## orthorhombic SBT [#36], In at the Bi position (InBi)
r2SCAN meta-GGA results
Bader charge of the In atom (defect charge 0): 1.98 e
Bader charge of the In atom (defect charge -2): 0.83 e